At the rev-vdW-DF2 level, monoclinic As₂OSeS [C2/m] shows a directionally averaged hole effective mass (harmonic mean) of 0.598 m₀. At the rVV10 level, cadmium incorporated on the lead sublattice in alpha-lead(II) oxide (1-in-16 replacement) shows an energy of substitution of 0.90 eV. At the PBEsol level, the orthorhombic Ba₃O (110) surface [Cmme] (slab thickness = 6.0 Å) shows a density of states within about 0.2 eV of the Fermi energy of 1.416 states/eV per atom. At the SG4 level, the cubic MgInBi (110) surface [F-43m] (slab thickness = 12.4 Å) (remark: doubtful) shows a WF of 3.77 eV.